MVS predicts that Y2TaAs3O (space group Immm) has a density of states within about 0.2 eV of the Fermi energy of 0.072 states/eV per atom.

PET-OMat-S (machine-learned potential) gives monoclinic HgSn2Pb2S5 (space group Cm, monoclinic) a lowest zone-center optical phonon frequency (negative if imaginary) of 24.97 cm⁻¹.

BEEF-vdW gives monoclinic Rh2CoSe4 (space group C2/m, monoclinic) (under +5.4% shear between [001] and [010]) a total magnetic moment per atom of 0.11 μ_B/atom.

revPBE0 predicts that scheelite-type barium tungsten oxide has a calculated minimum direct band gap of 7.178 eV.

DFT (r2SCAN) predicts that tungsten bronze Nb5LaK2O15 (-3.6% (001) biaxial strain) has an ε⊥ (normal to the (001) plane) of 1.432 %.

DFT (r2SCAN) predicts that rhombohedral CoLa2MgO6 (space group R-3, rhombohedral) (uniaxial [0001] strain of +0.8%) has a cell volume per atom of 11.4 A^3/atom.

MVS gives CdB2C8N8 (space group P-3m1) (remark: doubtful) a hole conductivity effective mass (directional harmonic mean) of 2.206 m0.

DFT (r2SCAN) gives monoclinic Sn8Au2Ni3Co (space group Pm, monoclinic) (at the lattice parameters of CoPd3Au2Sn8) a calculated E_gap of 0.00 eV.

hybrid DFT (HSE06) predicts that trigonal Zn3Cd3Se5Te (space group P3m1, trigonal) (-0.8% (0001) biaxial strain) has a calculated E_gap of 1.33 eV.

PET-MAD-S 1.6 (machine-learned potential) predicts that tetragonal IrRu2Ti3 (space group I4/mmm, tetragonal) (I4/mmm ordering, 56% unlike pairs) has a heat of formation of -0.90 eV atom⁻¹.

hybrid DFT (HSE06) predicts that Ga4Al3InAs6P2 (space group Cm) has a crystallographic density Dx of 4.490 g/cc, a mean NN distance of 2.426 angstrom, a lattice parameter a of 13.89 angstrom, a b of 8.013 angstrom, a unit cell dimension c of 8.020 angstrom and a conventional-cell β of 125.2 °.

MACE-MPA-0+D3(BJ) (machine-learned potential) gives orthorhombic GaSeCl (space group Pmmn, orthorhombic) a cell volume per atom of 22.4 A^3/atom.

DFT (LDA) predicts that CoAu7Si2 (space group I4/mmm) (on the lattice of CoPt7Si2) has a calculated E_gap of 0.00 eV.

DFT (r2SCAN) gives orthorhombic Pb2CaTe3 (space group Immm, orthorhombic) (uniaxial [010] strain of -0.5%) a cell volume per atom of 34.2 A^3/atom.

HLE16 predicts that tetragonal In2Al3CuSe8 (space group P-4, tetragonal) has a hole conductivity effective mass (directional harmonic mean) of 1.742 m0 and a median optical excitation energy of 5.900 eV.

DFT-PBEsol gives ZrGe2SiO8 (space group Cmmm) a heat of formation of -2.34 eV atom⁻¹.

DFT (r2SCAN) predicts that RuCuAl (space group Imma) (-0.5% uniaxial strain along [001]) has a total magnetic moment per atom of 0.31 μ_B/atom.

hybrid DFT (HSE06) predicts that cubic trimanganese silicide (space group Pm-3n, cubic) (at the lattice parameters of Mo3Si) has a calculated E_gap of 0.00 eV. Experimentally, unstrained Mn3Si (Fm-3m) has a band gap of 0 eV (metallic, no gap).

DFT (LDA) gives bcc wolfram (uniaxial [111] strain of -2.25%) an avg. Fermi velocity vF of 8.084 10⁵ m/s.

DFT (r2SCAN) gives famatinite (Cu3SbS4) (uniaxial [001] strain of -0.5%) a density of states within about 0.2 eV of the Fermi energy of 0.141 states/eV per atom, a strain energy Es of 0.087 meV atom⁻¹ and a uniaxial stress (tension positive) of -0.257 GPa.

DFT (r2SCAN) gives Nb5CoRu5Pt (space group Imm2) a density of states within about 0.4 eV of the Fermi energy of 0.856 states/eV per atom.

DFT-PBEsol predicts that tetragonal Cu5MnP (space group P4/mmm, tetragonal) has a lattice parameter a of 3.769 angstrom, a unit cell dimension c of 6.236 angstrom, a crystallographic density Dx of 7.568 g/cc and a mean NN distance of 2.395 angstrom.

rSCAN predicts that CuAl2-type dimolybdenum boride has a density of states within about 0.2 eV of the Fermi energy of 0.642 states/eV per atom.

hybrid DFT (HSE06) gives rhombohedral AgYSe2 (space group R-3m, rhombohedral) (at the lattice parameters of ScAgSe2) a calculated minimum direct band gap of 2.751 eV.